Q: What does PBE give for a Zn(Co) center in B20 CoGe [P213, no. 198] (1 of 16 replaced) (remark: doubtful: the moment doesn't fit the electron count, so bands are partly filled on this k-mesh)?
A: The net μ_spin per cell is 0.622 Bohr magnetons and the maximum spin magnetic moment on a single atom is 0.073 Bohr magnetons.